When B2 Ba2 Ca1 O6 (space group #166) is calculated with DFT-PBEsol, the electron band mass is 0.50 m_e.

When As4 Ba3 Cu2 Mg2 (space group #164) (cell parameters taken from Ba₃Mg₂Cu₂Sb₄) is calculated with DFT-PBEsol, the calculated band-gap energy is 0.0 eV.